Simulation summary

additional hafnium atom in the amorphous Ru80P20 matrix, initially placed in the largest voids and relaxed, averaged over sites by DFT (r2SCAN) (remark: a learned potential made the glass) => Bader effective charge of Hf at the easiest hop's saddle, positive for electron loss 1.70 e, QTAIM atomic volume of Hf at the saddle point of the hop with the smallest migration barrier 12.5 Å^3, magnetic moment of Hf at the saddle point of the lowest-barrier hop 0 μB, d_min(Hf–X), X = any atom, at the lowest-energy-barrier saddle point 2.56 Å
hydroxylated (001) face of monoclinic-phase HfO2 bearing 7.6 bridging OH groups per square nanometer, Hf atom (in C7H12HfNO; bonded to O, N and 5 C, and to 3 O of the surface) of the adsorbed product of the step O-Hf(C5H5)(NMe2)2* + H2O → O-Hf(C5H5)(NMe2)(OH)* + HNMe2 (earlier: HfCp(NMe2)3 binds at O-H and loses NMe2 as HNMe2), adsorbed at an areal density of 0.95/nm² by r2SCAN on r2SCAN+rVV10 geometries (remark: the product may have lower forms) => ground-state Bader charge of Hf 2.47 e, Bader charge of Hf with the core hole (hole charge included) 2.48 e, number of electrons gained by the adsorbate on core-hole formation from Bader analysis, which overestimates the charge transfer 0.40
m-HfO2(010) with TiN(001) top and bottom electrodes, Hf atom (bonded to 6 O at 1.97 to 2.48 Å and 1 N at 2.54 Å; bonded to the added O; 2.6 Å into the monoclinic HfO2(010) from the electrode's outer plane) at interstitial O (4.1 Å into the monoclinic HfO2(010) from the electrode's outer plane) in a stack by DFT (r2SCAN) (remark: one small model of the interface; the stack has a lower, rebuilt form; includes a wider rearrangement of the stack; atoms move off their sites) => ground-state Bader charge of Hf 2.65 e, electron accumulation on the atom upon its core ionization, counted over bands within approx. 1 eV of the Fermi level 0.37